Calculated properties

1. hydroxylated monoclinic HfO₂(1̄11) surface (2.3 terminal OH/nm², 2.3 bridging OH/nm²), N atom (bonded to H, N and C; donating an H bond to O) of intact adsorbed benzotriazole, coverage 0.76 per nm²: r²SCAN on r²SCAN+rVV10 geometries N Bader charge (ground state) -0.87 e, final-state partial charge on N from Bader analysis, including the charge of the core hole -0.91 e, Bader electrons gained by the adsorbate upon core-hole creation (overestimates the charge transfer) 0.15